RuAl intermetallic (Pm-3m), under (112)[-1-11] shear, all other stress components relaxed | DFT-r2SCAN | d(Ru–Ru) (most elongated Ru–Ru bond, shear strain γ = 17.5%): 3.288 Å | d(Ru–Ru) (most elongated Ru–Ru bond, shear strain γ = 21%): 3.353 Å